{"compound": "Si(100)-(2×1), with one H on each dimer atom", "system": "band of the Si-Si stretch of Si bonded to three C and Si (mixed with the motion of the slab's own bonds; one mode per cell) at the reacting site after the step Si-H* + SiMe3(NMe2) → Si-SiMe3* + HNMe2, 1.2 nm² cell", "method": "r2SCAN+rVV10", "remark": "the product may have lower forms; less sure, as it couples to atoms that were held", "portion of the band attributable to the stated motion [%]": 60}